First-principles data

At the r2SCAN-D4/SMD//B3LYP-D4 with 12 explicit outer waters level, [Fe(C2H4NO2)(H2O)4]⁺(aq) = [Fe(C2H4NO2)(OH)(H2O)3](aq) + H⁺(aq) (ligand, in any protonation state: glycinate) (remark: the same calculation in ωB97M-V/SMD missed its lab check; the method's mean absolute error on like measurements is 2.6 log units) shows a pKa at 25 °C of 3.0.
According to PBE0-D3(BJ)/SMD//B3LYP-D4 with no outer waters and a literature proton hydration energy, the ionization equilibrium [Mn(C2H5O7P2)(H2O)4]⁻ ⇌ H⁺ + [Mn(C2H4O7P2)(H2O)4]²⁻ in water (ligand, in any protonation state: 1-hydroxyethane-1,1-diphosphonate) (remark: the same calculation in ωB97M-V/SMD missed its lab check; the method's mean absolute error on like measurements is 4.1 log units) has a pKa at 25 °C of 11.0.
At the ωB97M-V/C-PCM//B3LYP-D4 with no outer waters and a literature proton hydration energy level, the aqueous equilibrium [Hg(C5H7O2)(H2O)3]⁺ ⇌ [Hg(C5H7O2)(OH)] + 2 H2O + H⁺ (ligand, in any protonation state: acetylacetonate) (remark: the same calculation in ωB97M-V/SMD missed its lab check) shows a pKa at 25 °C of -3.1.
According to PBE0-D3(BJ)/SMD//B3LYP-D4 with no outer waters and a literature proton hydration energy, the dissociation of aqueous [Co(C4H5O6)(H2O)4]²⁺ into [Co(C4H4O6)(H2O)4]⁺ and H⁺ (ligand, in any protonation state: L-tartrate) (remark: the same calculation in ωB97M-V/SMD missed its lab check; the method's mean absolute error on like measurements is 4.1 log units) has a pKa at 25 °C of -6.8.
At the r2SCAN-D4/SMD//B3LYP-D4 with no outer waters and a literature proton hydration energy level, the dissociation of aqueous [La(C4H5O6)(H2O)7]²⁺ into [La(C4H4O6)(H2O)7]⁺ and H⁺ (ligand, in any protonation state: L-tartrate) (remark: the same calculation in ωB97M-V/SMD missed its lab check; the method's mean absolute error on like measurements is 4.0 log units) shows a pKa at 25 °C of -0.9.
According to ωB97M-V/SMD//B3LYP-D4 with 12 explicit outer waters plus a DLPNO-CCSD(T) correction found without them, the aqueous equilibrium [Sn(C3H3O4)(H2O)3]⁺ ⇌ [Sn(C3H2O4)(H2O)2] + H2O + H⁺ (ligand, in any protonation state: malonate) (remark: the same calculation in ωB97M-V/SMD missed its lab check; the method's mean absolute error on like measurements is 1.9 log units) has a pKa at 25 °C of 0.9.
According to PBE0-D3(BJ)/SMD//B3LYP-D4 with no outer waters and a literature proton hydration energy, [Au(C2O4)(H2O)2]⁺(aq) = [Au(C2O4)(OH)(H2O)](aq) + H⁺(aq) (ligand, in any protonation state: oxalate) (remark: the same calculation in ωB97M-V/SMD missed its lab check; the method's mean absolute error on like measurements is 4.1 log units) has a pKa at 25 °C of -7.2.
At the r2SCAN-D4/SMD//B3LYP-D4 with 12 explicit outer waters level, the deprotonation of [Au(NO3)(H2O)] to [Au(NO3)(OH)]⁻ and H⁺ in aqueous solution (ligand, in any protonation state: nitrate) (remark: the same calculation in ωB97M-V/SMD missed its lab check; the method's mean absolute error on like measurements is 2.6 log units) shows a pKa at 25 °C of 3.6.